According to r²SCAN, Pt2AlO6 (P42/mnm) (remark: the magnetic order is undecided) has a largest atomic moment of 0.12 μB, a magnetisation of 0.09 T, a size of the spin polarisation at Fermi level of 5 % and a lead of parallel spins over the best other order of 3 meV per magnetic atom. According to r²SCAN, ScTi2 (P6/mmm) has a largest atomic moment of 0.64 μB, a magnetisation of 0.00 T, a size of the spin polarisation at Fermi level of 0.00 % and a lead of parallel spins over the best other order of -28 meV per magnetic atom. According to r²SCAN, Co3P (tricobalt phosphide) (P4/nmm) (remark: the magnetic order is undecided) has a largest atomic moment of 2.03 μB, a magnetisation of 0.52 T, a size of the spin polarisation at Fermi level of 25 % and a lead of parallel spins over the best other order of 0.0 meV per magnetic atom. At the r²SCAN level, Cu5Ga2NiS8 (Imm2) shows a largest atomic moment of 0.80 μB, a magnetisation of 0.00 T, a size of the spin polarisation at Fermi level of 0.00 % and a lead of parallel spins over the best other order of -36 meV per magnetic atom.